Calculated properties

HSE06 on r²SCAN geometries run on β-Ga2O3 (C2/m) with Zr on 4.17% of the Ga sites (1.6×10²¹ cm⁻³), periodic array of neutral dopants, site beside 6 O, at the undoped r2SCAN lattice, site symmetry m, no spin-orbit coupling (remark: not checked against measurements) finished: Fermi energy above the conduction band edge for jellium doping of the pure host to the same electron density = 1.434 eV
TASK on r²SCAN geometries run on InP (F-43m) with Te on 6.25% of the P sites (1.2×10²¹ cm⁻³), periodic array of neutral dopants, at the undoped r2SCAN+rVV10 lattice, no spin-orbit coupling (remark: not checked against measurements; the sampled k-points may miss some valleys) finished: Fermi energy above the conduction band edge for jellium doping of the pure host to the same electron density = 0.865 eV
LAK on r²SCAN geometries run on heavily bismuth-doped 3C-SiC (F-43m, doping concentration 1.8×10²¹ cm⁻³, 3.7% C-site substitution), periodic array of neutral dopants, at the undoped r2SCAN lattice, no spin-orbit coupling (remark: not checked against measurements) finished: Fermi energy above the conduction band edge for jellium doping of the pure host to the same electron density = 0.699 eV
TASK on r²SCAN geometries run on β-Ga₂O₃ (space group C2/m) doped with 9.5×10²⁰ cm⁻³ F substituting for 1.67% of the O, periodic array of neutral dopants, site beside 3 Ga (1 of them tetrahedral), at the undoped r2SCAN lattice, site symmetry m, no spin-orbit coupling (remark: not checked against measurements; another form is close in energy, and other methods may prefer it) finished: penetration of the Fermi level into the conduction band = 0.965 eV
TASK on r²SCAN geometries run on 4H-SiC:N (P63mc, 1.56% of C sites, [N] = 7.6×10²⁰ cm⁻³), periodic array of neutral dopants, site beside 4 Si (quasi-cubic), at the undoped r2SCAN lattice, site symmetry 3m, no spin-orbit coupling (remark: not checked against measurements; another form is close in energy, and other methods may prefer it) finished: penetration of the Fermi level into the rigid conduction band of the undoped host filled with as many electrons = 0.336 eV, electronic density of states at EF from the undoped band structure, rigidly filled with the same number of conduction electrons = 5.2e+21 per eV per cm³
DFT (r2SCAN) run on ZnO (P63mc) with Zr on 6.25% of the Zn sites (2.6×10²¹ cm⁻³), periodic array of neutral dopants, at the undoped r2SCAN lattice, no spin-orbit coupling (remark: not checked against measurements) finished: Fermi energy above the conduction band edge for jellium doping of the pure host to the same electron density = 2.436 eV
TASK on r²SCAN geometries run on GaN (P63mc) with Te on 1.39% of the N sites (6.1×10²⁰ cm⁻³), periodic array of neutral dopants, at the undoped r2SCAN lattice, no spin-orbit coupling (remark: not checked against measurements) finished: Fermi energy above the conduction band edge for jellium doping of the pure host to the same electron density = 0.947 eV
TASK on r²SCAN geometries run on hexagonal SiC (4H, P6₃mc) with 1.3×10²¹ Sb atoms/cm³ occupying 2.78% of the C positions, periodic array of neutral dopants, site beside 4 Si (hexagonal), at the undoped r2SCAN lattice, site symmetry 3m, no spin-orbit coupling (remark: not checked against measurements; another form is close in energy, and other methods may prefer it) finished: penetration of the Fermi level into the conduction band = 0.326 eV
DFT (r2SCAN) run on ZnO (space group P63mc) with 1.39% In occupancy of the Zn sites (5.9×10²⁰ In atoms per cm³), periodic array of neutral dopants, at the undoped r2SCAN lattice, no spin-orbit coupling (remark: not checked against measurements) finished: penetration of the Fermi level into the rigid conduction band of the undoped host filled with as many electrons = 0.869 eV, electronic density of states at EF from the undoped band structure, rigidly filled with the same number of conduction electrons = 1.4e+21 per eV per cm³
LAK on r²SCAN geometries run on ZnO (P63mc) with Sb on 2.08% of the Zn sites (8.8×10²⁰ cm⁻³), periodic array of neutral dopants, at the undoped r2SCAN lattice, site symmetry 3m, no spin-orbit coupling (remark: not checked against measurements; another form is close in energy, and other methods may prefer it) finished: penetration of the Fermi level into the conduction band = 0.774 eV
DFT (r2SCAN) run on 3C-SiC (F-43m) at a substitutional As doping level of 4.5×10²⁰/cm³ (0.926% of C sites), periodic array of neutral dopants, at the undoped r2SCAN lattice, no spin-orbit coupling (remark: not checked against measurements) finished: penetration of the Fermi level into the conduction band = 0.281 eV
TASK on r²SCAN geometries run on S-doped InP (F-43m, 6.25% of P sites substituted, 1.2×10²¹ cm⁻³), periodic array of neutral dopants, at the undoped r2SCAN+rVV10 lattice, no spin-orbit coupling (remark: not checked against measurements) finished: penetration of the Fermi level into the rigid conduction band of the undoped host filled with as many electrons = 0.859 eV, electronic density of states at EF from the undoped band structure, rigidly filled with the same number of conduction electrons = 6e+21 per eV per cm³
DFT (r2SCAN) run on 3C-SiC (F-43m) with P on 3.12% of the Si sites (1.5×10²¹ cm⁻³), periodic array of neutral dopants, at the undoped r2SCAN lattice, no spin-orbit coupling (remark: not checked against measurements) finished: penetration of the Fermi level into the rigid conduction band of the undoped host filled with as many electrons = 0.643 eV, electronic density of states at EF from the undoped band structure, rigidly filled with the same number of conduction electrons = 4e+21 per eV per cm³
DFT (r2SCAN) run on hexagonal SiC (4H, P6₃mc) with 3.0×10²¹ P atoms/cm³ occupying 6.25% of the Si positions, periodic array of neutral dopants, site beside 4 C (quasi-cubic), at the undoped r2SCAN lattice, site symmetry 3m, no spin-orbit coupling (remark: not checked against measurements; another form is close in energy, and other methods may prefer it) finished: Fermi energy above the conduction band edge for jellium doping of the pure host to the same electron density = 0.546 eV
HSE06 on r²SCAN geometries run on Sn-doped InAs (F-43m, 6.25% of In sites substituted, 1.1×10²¹ cm⁻³), periodic array of neutral dopants, at the undoped r2SCAN+rVV10 lattice, no spin-orbit coupling (remark: not checked against measurements) finished: penetration of the Fermi level into the rigid conduction band of the undoped host filled with as many electrons = 1.501 eV, electronic density of states at EF from the undoped band structure, rigidly filled with the same number of conduction electrons = 5e+21 per eV per cm³
TASK on r²SCAN geometries run on ZnO (space group P63mc) with 2.08% F occupancy of the O sites (8.8×10²⁰ F atoms per cm³), periodic array of neutral dopants, at the undoped r2SCAN lattice, no spin-orbit coupling (remark: not checked against measurements) finished: penetration of the Fermi level into the rigid conduction band of the undoped host filled with as many electrons = 0.979 eV, electronic density of states at EF from the undoped band structure, rigidly filled with the same number of conduction electrons = 1.7e+21 per eV per cm³
TASK on r²SCAN geometries run on Ia-3 In₂O₃ with 9.5×10²⁰ Zr atoms/cm³ occupying 3.12% of the In positions, periodic array of neutral dopants, site beside 6 O, at the undoped r2SCAN lattice, site symmetry 2, no spin-orbit coupling (remark: not checked against measurements; another form is close in energy, and other methods may prefer it) finished: penetration of the Fermi level into the conduction band = 1.076 eV
HSE06 on r²SCAN geometries run on GaN (P63mc) with O on 6.25% of the N sites (2.7×10²¹ cm⁻³), periodic array of neutral dopants, at the undoped r2SCAN lattice, no spin-orbit coupling (remark: not checked against measurements) finished: penetration of the Fermi level into the rigid conduction band of the undoped host filled with as many electrons = 1.897 eV, electronic density of states at EF from the undoped band structure, rigidly filled with the same number of conduction electrons = 3.6e+21 per eV per cm³
DFT (r2SCAN) run on SnO₂ (tetragonal, P42/mnm) with 3.12% F occupancy of the O site (1.7×10²¹ cm⁻³), periodic array of neutral dopants, at the undoped r2SCAN lattice, no spin-orbit coupling (remark: not checked against measurements) finished: penetration of the Fermi level into the rigid conduction band of the undoped host filled with as many electrons = 1.580 eV, electronic density of states at EF from the undoped band structure, rigidly filled with the same number of conduction electrons = 2.3e+21 per eV per cm³
TASK on r²SCAN geometries run on Ia-3 In₂O₃ with 9.5×10²⁰ Sn atoms/cm³ occupying 3.12% of the In positions, periodic array of neutral dopants, site beside 6 O, at the undoped r2SCAN lattice, site symmetry -3, no spin-orbit coupling (remark: not checked against measurements; another form is close in energy, and other methods may prefer it) finished: Fermi energy above the conduction band edge for jellium doping of the pure host to the same electron density = 1.119 eV
DFT (r2SCAN) run on bulk ZnO (P63mc) in which indium occupies 6.25% of the zinc positions (impurity density 2.6×10²¹ cm⁻³), periodic array of neutral dopants, at the undoped r2SCAN lattice, no spin-orbit coupling (remark: not checked against measurements; the Fermi level is uncertain) finished: penetration of the Fermi level into the conduction band = 1.710 eV
DFT (r2SCAN) run on rhombohedral InGaZnO₄ (R3m) with Ti substituting for 11.1% of the Ga (1.4×10²¹ dopants per cm³), crystal with Ga and Zn in separate layers, periodic array of neutral dopants, at the undoped r2SCAN lattice, no spin-orbit coupling (remark: not checked against measurements) finished: penetration of the Fermi level into the conduction band = 1.227 eV
LAK on r²SCAN geometries run on bulk GaN (P63mc) in which silicon occupies 2.78% of the gallium positions (impurity density 1.2×10²¹ cm⁻³), periodic array of neutral dopants, at the undoped r2SCAN lattice, no spin-orbit coupling (remark: not checked against measurements) finished: penetration of the Fermi level into the conduction band = 1.285 eV
TASK on r²SCAN geometries run on Ia-3 In₂O₃ with 9.5×10²⁰ Hf atoms/cm³ occupying 3.12% of the In positions, periodic array of neutral dopants, site beside 6 O, at the undoped r2SCAN lattice, site symmetry 2, no spin-orbit coupling (remark: not checked against measurements; another form is close in energy, and other methods may prefer it) finished: Fermi energy above the conduction band edge for jellium doping of the pure host to the same electron density = 1.119 eV